First-principles data

- the reaction CHCCC* → CCC* + CH* on Al-terminated θ-CuAl2(001): RPBE//rev-vdW-DF2 (remark: the surface itself rearranges) activation energy from the adsorbed reactant 1.68 eV
- initially bare W(110), after adsorbing 4.7 O per nm², 0.85 nm² cell: r2SCAN+rVV10 back bonds broken per computational cell 0.0
- AlSb [F-43m], Te on Sb's site, charge +1, no free-carrier scattering, 1e20 defects/cm³: HSE06 (partly with r2SCAN force constants) + T-matrix and Boltzmann transport (remark: the same calculation in r2SCAN missed its lab check on dopants that give free carriers; the defect's scattering is probably a little low) average phonon-defect scattering rate at 0.5 THz due to force-constant changes only 0.0018 ns⁻¹, average phonon-defect scattering rate at 1 THz due to force-constant changes only 0.035 ns⁻¹, average phonon-defect scattering rate at 1.5 THz due to force-constant changes only 0.50 ns⁻¹, average phonon-defect scattering rate at 2 THz due to force-constant changes only 2.9 ns⁻¹, average phonon-defect scattering rate at 3 THz due to force-constant changes only 2.2 ns⁻¹
- monoclinic HfO2 [P21/c], Mg on Hf's site next to N on O's site, charge +2, spin 1/2, on the O site with 3 Hf at a mean 2.08 Å, about C1 symmetry, nucleus: N with 2 O at 1.31 to 1.36 Å, 1 Mg at 2.03 Å and 1 Hf at 2.61 Å, part of the defect and with the most spin: DD-PBE0 on HSE06 geometries ¹⁴N isotropic hyperfine coupling constant 27.3 MHz, dipolar hyperfine coupling T of ¹⁴N (A∥ = A_iso + 2T) 34.3 MHz, ¹⁴N quadrupole coupling constant e²qQ/h 4.84 MHz, spin density integrated over the atom's Voronoi cell 0.557 electrons
- β-Ga2O3 [C2/m], Ni on Ga's site, on the Ga site with 6 O neighbours at a mean 2.00 Å, net spin 1 μB at charge 0 and 2 μB at charge -1: DD-r2SCAN ΔQ (0/-1) 1.97 amu^½ Å, ΔR_max between charge states 0 and -1 0.17 Å
- isolated neutral Hf–Pt atom pair, lowest electronic state found, classical scattering by the repulsive part of the potential, by centre-of-mass energy: scalar-relativistic MP2 (remark: not checked against measurements; far from CCSD(T), as second order isn't enough) cross section for momentum transfer at an energy of 100 eV 5.12 Å², cross section for momentum transfer at an energy of 300 eV 3.52 Å²
- gaseous NiCl2(OMe2), name: dichloro(dimethyl ether)nickel: PBE0-D3(BJ)//ωB97X-D3(BJ) (remark: not checked against measurements; a ground state's spin is unsure) adiabatic ionization potential 9.59 eV
- (Ca, Zr)-codoped w-AlN with Ca on 25% and Zr on 25% of cation sites, stress-free, one quasi-random Al24Ca12Zr12N48 cell: r2SCAN+rVV10 ε11^S (static, ⊥ c) 11.41, εzz (static, z ∥ c) at constant strain 16.28
- hexagonal wurtzite Al₀.₆₇Sc₀.₃₃N(0001) slab between the Ti-terminated (111) surfaces of two TiN electrodes shorted together, 8 cation planes thick, ordered alloy with zigzag chains of the rarer cation, rock-salt TiN strained to fit the film, single domain, with 1/3 N added for each outermost cation at its top interface, at the bottom electrode: LDA on r2SCAN+rVV10 geometries (remark: the same calculation in r2SCAN+rVV10 missed its lab check; the electrode is strained by up to 5.6%; an interface reacted; carriers spilled into the film in r2SCAN+rVV10, so barriers and fields reflect a pinned band edge, not the interface; includes any change in the interface's bonding) electron barrier with polarization pointing away from the electrode minus that with it pointing toward the electrode -1.05 eV
- monoclinic zirconium(IV) oxide, substitutional Cl on the O site, charge 0, spin 1/2, on the O site with 3 Zr at a mean 2.09 Å, about C1 symmetry, nucleus: Cl with 3 Zr at 2.44 to 2.60 Å and 3 O at 2.64 to 2.71 Å, part of the defect, 2.44 Å from the atom with the most spin: hybrid DFT (HSE06) (remark: the isotropic part lacks core polarization; in a test radical the isotropic part was over 25% off the all-electron value) ³⁵Cl HFC tensor principal component (smallest in magnitude) -2.37 MHz, ³⁵Cl principal hyperfine coupling constant of intermediate magnitude -3.03 MHz, largest-magnitude principal value of the ³⁵Cl hyperfine tensor -3.79 MHz
- interstitial-type H defect near the boundary of non-crystalline HfO₂ on non-crystalline In₂O₃, 6.8 Å into the amorphous In2O3 from interface 2, bonded to 1 O at charge +1, bonded to 2 In at charge -1: HISS (remark: one site in one model; not converged with the cell's size; its depth differs with its charge; the same calculation in HSE06 missed its lab check) disproportionation energy U_eff for 2 D^q → D^(q+1) + D^(q−1), q = 0 -4.06 eV
- Zr₂Al₂O₇ in non-crystalline form, reaction Zr-O + H2O → Zr-OH + H-O of one molecule with one Zr-O bond, at one 2.38 Å bond picked as typical, with the attacked Zr bonded to 7 O, and the leaving O to 1 Al and 3 Zr at angles of 87°, 90° and 129° to the bond: PBE0-D3(BJ) on r2SCAN+rVV10 geometries (remark: a learned potential made the glass) calculated supercell bandgap at the Γ point prior to insertion of the molecule 5.81 eV